DFT results

hexagonal GaN, Cd atom occupying a Ga lattice site next to a Mn atom occupying a Ga lattice site, charge +1, spin 1, about Cs symmetry, nucleus: Ga with 4 N at 1.92 to 2.01 Å, 3.22 Å from the atom with the most spin, mean of 2 alike by hybrid DFT (HSE06) → ⁶⁹Ga quadrupole coupling constant 29.0 MHz, quadrupole asymmetry parameter 0.24, Voronoi atomic spin population ρ 0.009 electrons, integrated s spin density inside the atomic PAW sphere 0.003 electrons, p-projected spin magnetization within the atom's PAW sphere 0.006 electrons